First-principles data

| compound | symmetry | case | method | remark | result |
|---|---|---|---|---|---|
| monoclinic hafnium(IV) oxide | P21/c | Li_i–Y_Hf pair, charge -1, spin 1/2, about C1 symmetry, nucleus: Y with 7 O at 2.16 to 2.33 Å, part of the defect, 3.51 Å from the atom with the most spin | DD-PBE0 on HSE06 geometries | this charge is never the stable one | integrated spin magnetization in the atom's Voronoi volume 0.000 electrons |
| hafnium(IV) silicate (HfSiO4) | I41/amd | Ni_Hf, charge -2, spin 1, about C2v symmetry, nucleus: Si with 4 O at 1.61 to 1.64 Å, 3.71 Å from the atom with the most spin, mean of 2 alike | r2SCAN on HSE06 geometries | - | integrated spin magnetization in the atom's Voronoi volume 0.001 electrons |
| hexagonal lanthanum sesquioxide | - | Hf_La–F_O pair, charge -1, spin 1/2, on the O site with 6 La at a mean 2.73 Å, about C1 symmetry, nucleus: La with 7 O at 2.30 to 2.90 Å, 3.7 Å from the atom with the most spin | r2SCAN on HSE06 geometries | the cell is far too small for this state | integrated spin magnetization in the atom's Voronoi volume 0.090 electrons |
| 4H-carborundum | P63mc | Si_C–Si_C pair, 4H polytype, charge +1, spin 1/2, on the hexagonal site of C and the hexagonal site of C, about Cs symmetry, nucleus: C with 4 Si at 1.81 to 1.91 Å, 3.23 Å from the atom with the most spin | r2SCAN on HSE06 geometries | - | integrated spin magnetization in the atom's Voronoi volume 0.019 electrons |
| c-elemental silicon | - | defect pair of a vanadium interstitial defect and substitutional gold, charge -1, spin 3/2, about C3v symmetry, nucleus: Au with 4 Si at 2.31 to 2.46 Å and 1 V at 2.61 Å, part of the defect, 2.61 Å from the atom with the most spin | HSE | sensitive to the k-mesh | integrated spin magnetization in the atom's Voronoi volume -0.044 electrons; site-projected net spin of s character (PAW sphere) 0.006 electrons; p-projected spin magnetization within the atom's PAW sphere -0.049 electrons; N_d↑ − N_d↓ in the atom's PAW sphere 0.028 electrons |
| ordered Hf0.5Zr0.5O2 | Pc | La_Zr–La_Hf pair, polar orthorhombic phase, Hf and Zr in alternate (001) planes, charge -1, spin 1/2, about C1 symmetry, nucleus: Hf with 7 O at 2.11 to 2.15 Å, 2.14 Å from the atom with the most spin | PBEsol on HSE06 geometries | this charge is never the stable one; the defect's images may have set the spin's place | integrated spin magnetization in the atom's Voronoi volume -0.006 electrons |
| cubic gallium monophosphide | - | Cu_Ga, charge -1, spin 1/2, about C1 symmetry, nucleus: Cu with 4 P at 2.29 to 2.30 Å, part of the defect and with the most spin | HSE | - | integrated spin magnetization in the atom's Voronoi volume 0.308 electrons; site-projected net spin of s character (PAW sphere) -0.001 electrons; p-projected spin magnetization within the atom's PAW sphere 0.017 electrons; N_d↑ − N_d↓ in the atom's PAW sphere 0.256 electrons |
| monoclinic zirconium(IV) oxide | - | Pd_Zr, charge -1, spin 1/2, about C1 symmetry, nucleus: Zr with 7 O at 2.00 to 2.32 Å, 3.94 Å from the atom with the most spin | PBEsol on HSE06 geometries | - | integrated spin magnetization in the atom's Voronoi volume 0.015 electrons |
| ZB indium monophosphide | - | In_P, charge +3, spin 1/2, about Cs symmetry, nucleus: In with 3 P at 2.49 to 2.56 Å and 1 In at 2.87 Å, 2.87 Å from the atom with the most spin, mean of 2 alike | HSE | this charge is never the stable one | integrated spin magnetization in the atom's Voronoi volume 0.145 electrons; site-projected net spin of s character (PAW sphere) 0.011 electrons; p-projected spin magnetization within the atom's PAW sphere 0.114 electrons; N_d↑ − N_d↓ in the atom's PAW sphere 0.016 electrons |
| alpha-aluminum(III) oxide | R-3c | La_Al–C_O pair, charge +1, spin 1/2, about C1 symmetry, nucleus: Al with 4 O at 1.75 to 2.14 Å and 1 C at 1.94 Å, 1.94 Å from the atom with the most spin | r2SCAN on HSE06 geometries | this charge is never the stable one | integrated spin magnetization in the atom's Voronoi volume 0.030 electrons |
| low quartz (silicon(IV) oxide) | - | Sn_Si–S_O pair, charge -1, spin 1/2, about C1 symmetry, nucleus: Si with 4 O at 1.57 to 1.63 Å, 3.37 Å from the atom with the most spin | r2SCAN on HSE06 geometries | - | integrated spin magnetization in the atom's Voronoi volume 0.002 electrons |
| wurtzite aluminium nitride | - | Ta_Al, charge -1, spin 3/2, about Cs symmetry, nucleus: Al with 4 N at 1.85 to 1.92 Å, 2.93 Å from the atom with the most spin, mean of 2 alike | HSE | sensitive to the k-mesh | integrated spin magnetization in the atom's Voronoi volume 0.036 electrons; site-projected net spin of s character (PAW sphere) 0.002 electrons; p-projected spin magnetization within the atom's PAW sphere 0.002 electrons; N_d↑ − N_d↓ in the atom's PAW sphere 0.006 electrons |
| alpha-gallium mononitride | - | Au_i, charge +2, spin 1/2, about Cs symmetry, nucleus: Ga with 4 N at 1.90 to 2.01 Å and 1 Ga at 2.73 Å, 5.69 Å from the atom with the most spin | PBEsol on HSE06 geometries | - | integrated spin magnetization in the atom's Voronoi volume 0.000 electrons |
| rutile tin(IV) oxide | P42/mnm | Ta_Sn–Ga_Sn pair, charge +1, spin 1/2, about Cs symmetry, nucleus: Sn with 6 O at 2.05 to 2.09 Å, 4.73 Å from the atom with the most spin, mean of 2 alike | r2SCAN on HSE06 geometries | - | integrated spin magnetization in the atom's Voronoi volume 0.000 electrons |
| β-gallium sesquioxide | - | Mg_Ga–Fe_Ga pair, charge +1, spin 3/2, on the Ga site with 6 O at a mean 2.00 Å and the Ga site with 6 O at a mean 2.00 Å, about C1 symmetry, nucleus: Fe with 6 O at 1.75 to 1.98 Å, part of the defect and with the most spin | r2SCAN on HSE06 geometries | the ground state is unsure | integrated spin magnetization in the atom's Voronoi volume 2.487 electrons |
| zirconium(IV) silicate (ZrSiO4) | I41/amd | V_O–F_O pair, charge 0, spin 1/2, about Cs symmetry, nucleus: Zr with 6 O at 2.11 to 2.27 Å and 1 F at 2.28 Å, 3.07 Å from the atom with the most spin | HSE | this charge is never the stable one | integrated spin magnetization in the atom's Voronoi volume 0.235 electrons; site-projected net spin of s character (PAW sphere) 0.028 electrons; p-projected spin magnetization within the atom's PAW sphere 0.004 electrons; N_d↑ − N_d↓ in the atom's PAW sphere 0.147 electrons; f-projected spin magnetization within the atom's PAW sphere 0.001 electrons |